Simulation summary

Task: estimate the HSE06 hybrid DFT result for Sn$_7$TiO$_{16}$ (C2).
Answer: formation energy referenced to the Pbcn phases of TiO$_2$ and SnO$_2$ 9.104 meV atom⁻¹